Simulation summary

At the PBEsol+SOC level, hexagonal CsNdS2 (P6_3/mmc) (at 1 GPa) shows a total magnetic moment per atom of 0.74 μB per atom. At the HSE06 level, tetragonal HfNi3Zn4 (I4/mmm) (on the lattice of HfTi3Zn4) shows a total magnetic moment per atom of 0.48 μB per atom.